Computed values

With r2SCAN ΔSCF on r2SCAN+rVV10 geometries, we obtain for a C atom (bonded to 3 H and N; one of 8 alike) of intact adsorbed Zr(NMe2)4 on am-SiO₂ with a surface OH concentration of 4.1 per nm² (θ = 0.69 nm⁻²) (remark: not checked against measurements; one small patch, and a learned potential made the glass; the surface is metastable, as it has a lower form; at best metastable, as a reacted form is lower) a C 1s BE shift relative to the average over 8 C atoms with 3 H and one N neighbor in free Zr(NMe2)4 molecules of -0.17 eV, an initial-state part of the C 1s shift (relative to C bonded to 3 H and N in gaseous Zr(NMe2)4, a mean over 8 such atoms) of 0.53 eV and a ΔEFS(C 1s) relative to C bonded to 3 H and N in gaseous Zr(NMe2)4, averaged over 8 such atoms of -0.70 eV.